compound  space group  functional  result
Na₂Ce₂Cl₇  Imm2, No. 44  r2SCAN+U  hull distance 66 meV per atom; ρ 3.48 g/cm3
ScHfZn₃  Cmcm, No. 63  r²SCAN  interband contribution to ε_2 at 0.5 eV 81; interband contribution to ε_2 at 0.75 eV 56; interband contribution to ε_2 at 1 eV 33; interband contribution to ε_2 at 1.25 eV 17; interband contribution to ε_2 at 1.5 eV 17; interband contribution to ε_2 at 2 eV 12